Relaxed structures from a DFT study of these cases:
- an O vacancy with added S near the interface of amorphous SiO2 on monolayer MoS2
- an O vacancy near the interface of amorphous SiO2 on monolayer MoS2

They can include metastable forms and reference structures, such as a clean host or a free molecule. Learned potentials proposed many of the starting structures, and made any amorphous part.

A periodic cell (H8Mo16O85S33Si41), relaxed in HSE06+D3(BJ):
183
Lattice="12.6898 0 0 0 10.9897 0 0 0 22.2049" pbc="T T T"
S 0.82 0.1 1.408
S 3.994 0.095 1.395
S 7.171 0.095 1.408
S 10.339 0.087 1.406
S 8.758 2.845 1.405
S 11.926 2.847 1.405
S 2.403 2.854 1.396
S 5.592 2.852 1.399
S 0.821 5.596 1.413
S 3.998 5.593 1.413
S 7.168 5.586 1.428
S 10.352 5.589 1.423
S 2.421 8.333 1.446
S 5.588 8.335 1.416
S 8.761 8.347 1.424
S 11.918 8.33 1.42
Mo 0.825 1.93 2.942
Mo 3.999 1.934 2.921
Mo 7.172 1.929 2.942
Mo 10.339 1.923 2.939
Mo 2.411 4.679 2.945
Mo 2.41 10.183 2.947
Mo 5.58 10.178 2.942
Mo 11.929 10.167 2.945
Mo 5.58 4.673 2.951
Mo 8.763 4.668 2.952
Mo 11.93 4.675 2.952
Mo 0.819 7.42 2.957
Mo 4.005 7.415 2.957
Mo 7.18 7.424 2.953
Mo 10.339 7.421 2.959
Mo 8.753 10.168 2.952
S 0.823 0.103 4.485
S 3.992 0.123 4.464
S 7.163 0.101 4.484
S 10.341 0.09 4.472
S 2.424 2.842 4.463
S 5.579 2.837 4.477
S 8.758 2.835 4.484
S 11.918 2.839 4.466
S 0.824 5.588 4.492
S 3.996 5.584 4.491
S 7.173 5.586 4.487
S 10.342 5.584 4.492
S 2.412 8.346 4.487
S 5.59 8.341 4.476
S 8.754 8.34 4.495
S 11.926 8.34 4.494
H 4.878 9.133 6.557
O 4.648 9.858 7.144
O 10.543 1.433 7.214
H 11.73 6.623 7.244
H 10.649 0.487 7.333
S 0.746 2.716 7.364
O 10.697 3.947 7.768
O 10.955 6.608 7.809
H 10.157 8.251 7.753
O 9.646 9.076 7.787
Si 11.408 2.522 8.021
O 7.162 9.838 8.022
Si 5.615 10.118 8.402
Si 10.726 5.262 8.707
Si 8.377 9.09 8.781
O 5.378 0.646 8.887
O 3.174 2.087 9.055
Si 1.596 2.276 9.241
O 7.944 7.61 9.255
O 9.273 5.383 9.378
O 11.414 2.217 9.623
O 5.547 3.138 9.601
O 6.563 5.452 9.635
O 5.271 9.11 9.611
Si 4.64 1.818 9.685
O 0.923 0.871 9.761
O 11.942 5.108 9.758
Si 7.972 6.168 9.936
O 8.697 9.902 10.135
O 1.24 3.419 10.354
Si 5.517 4.518 10.43
O 4.025 5.111 10.381
O 11.176 10.744 10.423
Si 12.153 1.039 10.458
O 1.609 6.004 10.473
Si 0.523 4.83 10.706
O 3.597 7.62 10.901
Si 4.495 8.924 10.992
Si 3.066 6.144 11.148
Si 9.682 10.73 11.066
O 9.124 1.267 11.181
O 4.492 1.537 11.27
O 3.492 10.158 11.277
O 8.066 6.105 11.551
O 12.46 1.416 12.003
O 5.833 4.367 12.019
O 10.524 6.005 12.055
Si 3.762 0.459 12.215
O 9.148 3.678 12.238
O 5.594 8.838 12.184
O 0.116 4.94 12.287
Si 8.621 2.16 12.435
Si 9.127 5.295 12.447
O 7.002 2.158 12.501
O 0.764 10.017 12.566
O 9.723 10.098 12.561
O 2.368 1.09 12.713
O 2.998 5.863 12.749
O 12.532 7.565 12.814
Si 0.84 0.615 12.913
Si 11.868 6.1 12.94
Si 6.065 3.281 13.185
O 4.73 10.959 13.419
Si 0.69 8.727 13.532
Si 5.834 9.77 13.489
O 7.313 10.379 13.54
O 9.102 1.336 13.766
O 4.686 2.736 13.844
O 2.187 8.154 13.8
Si 8.869 10.707 13.808
O 8.876 5.557 14.007
Si 2.728 6.66 14.128
O 0.422 0.846 14.445
O 6.889 3.875 14.456
O 11.42 5.933 14.489
O 5.653 8.88 14.807
O 0.044 9.263 14.932
O 1.577 5.951 15.041
O 4.12 6.737 14.96
Si 9.932 6.002 15.135
O 9.361 10.055 15.182
Si 4.092 2.82 15.352
O 2.855 3.822 15.37
O 9.377 7.447 15.581
Si 0.266 10.723 15.607
Si 4.869 7.893 15.8
O 3.588 1.378 15.855
Si 6.795 3.631 16.052
Si 1.811 4.774 16.129
Si 9.251 8.886 16.284
O 5.228 3.384 16.368
O 9.957 4.967 16.369
O 11.76 0.225 16.53
O 7.629 2.308 16.509
O 1.624 10.7 16.472
O 0.528 3.878 16.59
O 3.765 8.749 16.613
O 7.411 4.865 16.907
O 5.941 7.337 16.896
Si 2.669 0.794 17.044
O 7.846 9.102 17.084
O 10.503 8.937 17.28
O 2.423 5.404 17.496
Si 8.901 4.861 17.587
O 9.616 1.045 17.693
O 1.889 1.98 17.805
Si 11.181 0.783 17.921
Si 8.398 2.059 17.925
Si 6.683 8.351 17.944
Si 0.621 2.984 17.964
O 3.61 0.001 18.083
Si 3.877 9.395 18.094
O 11.977 2.146 18.292
O 9.025 3.479 18.408
O 9.223 6.093 18.545
O 5.452 9.254 18.539
O 12.665 8.416 18.688
Si 11.169 9.039 18.742
H 6.814 0.797 18.912
O 2.741 8.691 18.991
O 7.383 1.551 19.072
Si 2.081 5.202 19.084
O 11.323 10.63 19.069
O 0.974 4.005 19.169
O 7.436 7.766 19.245
Si 1.318 8.143 19.569
H 3.922 4.083 19.686
O 1.475 6.543 19.715
Si 8.904 7.198 19.674
O 10.124 8.274 19.728
O 3.418 4.86 19.924
O 1.005 8.874 20.967
O 8.818 6.561 21.143
H 8.017 6.109 21.418
H 1.663 8.804 21.666

A periodic cell (H8Mo16O85S33Si41, charge +1, net moment 1 μB), relaxed in HSE06+D3(BJ):
183
Lattice="12.6898 0 0 0 10.9897 0 0 0 22.2049" pbc="T T T"
S 0.899 0.077 1.434
S 4.068 0.073 1.426
S 7.239 0.073 1.436
S 10.412 0.062 1.427
S 2.479 2.833 1.423
S 5.662 2.831 1.43
S 8.825 2.821 1.43
S 12 2.823 1.426
S 0.898 5.574 1.435
S 4.073 5.574 1.442
S 10.417 5.567 1.441
S 5.658 8.316 1.441
S 8.829 8.322 1.446
S 11.995 8.306 1.442
S 7.234 5.563 1.455
S 2.5 8.312 1.471
Mo 4.07 1.913 2.949
Mo 0.897 1.91 2.963
Mo 7.242 1.907 2.967
Mo 10.41 1.898 2.956
Mo 8.832 4.647 2.972
Mo 2.482 4.658 2.968
Mo 5.651 4.651 2.979
Mo 12.001 4.653 2.966
Mo 0.893 7.399 2.975
Mo 4.082 7.398 2.985
Mo 7.247 7.403 2.972
Mo 10.409 7.396 2.975
Mo 8.824 10.146 2.971
Mo 12.003 10.144 2.962
Mo 2.485 10.161 2.974
Mo 5.652 10.153 2.971
S 0.893 0.083 4.502
S 4.069 0.1 4.487
S 7.239 0.077 4.504
S 10.415 0.066 4.482
S 2.492 2.821 4.485
S 5.652 2.815 4.501
S 8.832 2.813 4.498
S 11.99 2.818 4.474
S 0.895 5.566 4.505
S 4.068 5.564 4.514
S 7.246 5.566 4.507
S 10.414 5.562 4.505
S 2.486 8.323 4.508
S 5.669 8.321 4.506
S 8.826 8.315 4.508
S 11.998 8.316 4.505
O 10.579 1.476 7.143
H 4.249 8.932 7.056
O 4.537 9.838 7.16
H 10.569 0.551 7.4
S 0.746 2.79 7.362
O 10.688 3.996 7.743
H 11.925 6.844 7.714
H 10.102 8.261 7.738
O 9.562 9.067 7.717
O 10.999 6.66 7.878
Si 11.4 2.571 7.999
O 7.085 9.816 7.971
Si 5.553 10.112 8.395
Si 10.713 5.286 8.726
Si 8.313 9.095 8.745
O 5.364 0.656 8.843
O 3.154 2.079 9.038
Si 1.581 2.282 9.238
O 9.239 5.396 9.343
O 7.908 7.621 9.254
O 11.382 2.225 9.587
O 5.523 3.144 9.58
O 6.537 5.459 9.626
O 5.222 9.097 9.596
O 0.882 0.873 9.708
Si 4.625 1.819 9.666
O 11.921 5.09 9.773
Si 7.945 6.175 9.931
O 8.647 9.948 10.066
Si 12.116 1.038 10.422
O 1.22 3.405 10.364
Si 5.493 4.52 10.421
O 4.001 5.114 10.366
O 11.13 10.752 10.372
O 1.584 5.99 10.468
Si 0.504 4.816 10.725
O 3.556 7.62 10.885
Si 4.456 8.921 10.991
Si 9.636 10.744 11.025
Si 3.041 6.139 11.144
O 9.095 1.284 11.155
O 4.484 1.525 11.245
O 3.46 10.16 11.258
O 8.054 6.104 11.542
O 12.429 1.404 11.965
O 5.81 4.368 12.006
O 10.511 6.001 12.054
Si 3.734 0.462 12.197
O 9.132 3.68 12.233
O 5.561 8.84 12.173
O 0.099 4.933 12.301
Si 8.6 2.163 12.424
Si 9.112 5.296 12.447
O 6.983 2.165 12.5
O 0.742 10.015 12.545
O 9.671 10.09 12.51
O 2.337 1.101 12.673
O 2.981 5.863 12.743
O 12.517 7.561 12.81
Si 0.812 0.615 12.886
Si 11.85 6.099 12.948
Si 6.045 3.289 13.18
O 4.695 10.962 13.404
Si 0.672 8.73 13.52
Si 5.801 9.774 13.48
O 7.281 10.38 13.527
O 9.088 1.324 13.742
O 4.664 2.743 13.836
O 2.172 8.16 13.784
Si 8.843 10.696 13.779
O 8.858 5.558 14.005
Si 2.707 6.665 14.12
O 0.397 0.852 14.417
O 6.863 3.893 14.449
O 11.399 5.936 14.495
O 5.616 8.889 14.8
O 0.026 9.271 14.918
O 1.551 5.961 15.028
O 4.097 6.737 14.956
Si 9.911 5.999 15.139
O 9.35 10.037 15.144
Si 4.069 2.832 15.344
O 2.829 3.83 15.358
O 9.353 7.439 15.594
Si 0.246 10.735 15.586
Si 4.842 7.896 15.793
O 3.572 1.389 15.851
Si 6.769 3.647 16.045
Si 1.784 4.783 16.114
Si 9.235 8.891 16.269
O 5.201 3.404 16.361
O 9.935 4.965 16.376
O 11.743 0.238 16.514
O 7.599 2.319 16.497
O 1.604 10.714 16.451
O 0.503 3.889 16.581
O 3.735 8.743 16.615
O 7.387 4.874 16.91
O 5.923 7.349 16.886
Si 2.646 0.805 17.033
O 7.832 9.12 17.071
O 10.487 8.946 17.271
O 2.399 5.417 17.481
Si 8.876 4.859 17.59
O 9.593 1.053 17.671
O 1.864 1.989 17.798
Si 11.159 0.798 17.901
Si 8.368 2.058 17.908
Si 6.666 8.367 17.927
Si 0.597 2.995 17.953
O 3.581 0.007 18.076
Si 3.858 9.403 18.087
O 11.952 2.159 18.284
O 8.989 3.475 18.413
O 5.435 9.268 18.529
O 9.204 6.079 18.567
O 12.642 8.429 18.718
Si 11.147 9.057 18.733
H 6.753 0.81 18.847
O 2.729 8.702 19.005
O 7.355 1.527 19.05
Si 2.06 5.211 19.066
O 11.301 10.648 19.056
O 0.951 4.016 19.16
O 7.421 7.778 19.228
H 3.979 4.186 19.543
Si 1.306 8.148 19.572
O 1.455 6.547 19.718
Si 8.887 7.215 19.661
O 10.102 8.293 19.725
O 3.404 4.863 19.899
O 1.026 8.864 20.996
O 8.787 6.603 21.152
H 8.044 6.025 21.33
H 1.781 8.929 21.583
